Simulation summary

Q: What does GGA-PBE give for ZrHf2C3 (C2/m)?
A: The lattice constant a is 5.722 angstrom, the unit-cell edge length b is 9.906 angstrom, the lattice parameter c is 3.303 angstrom, the density is 10.52 g/cc, the mean nearest-neighbor separation is 2.328 angstrom and the avg. distance from C to its 6 NNs is 2.335 angstrom.

Task: estimate the GGA-PBE result for Cd<sub>2</sub>ZnS<sub>3</sub> (P3m1, No. 156).
Answer: lattice constant a 4.071 angstrom and lattice parameter c 20.14 angstrom

Task: estimate the r²SCAN result for gallium-site aluminum in zinc blende GaP (F-43m, No. 216) (substituted fraction x = 1/16).
Answer: lattice constant a 5.450 angstrom, mean dopant-site bond length (CN = 4) 2.361 angstrom and change in cell volume per atom 0.080 %

Task: estimate the GGA-PBE result for TaNbCo<sub>3</sub>Ga (P-6m2, No. 187).
Answer: lattice constant a 4.906 angstrom, lattice parameter c 7.671 angstrom, density 10.81 g/cc, mean nearest-neighbor separation 2.500 angstrom and avg. distance from Nb to its 16 NNs 2.863 angstrom